compound; symmetry; method; result
C12H8N2S4; No. 2; optB88-vdW; calculated smallest direct gap 1.109 eV
CuAg2NiO4; No. 10; HSE06; magnetic moment per atom 0.37 Bohr magnetons per atom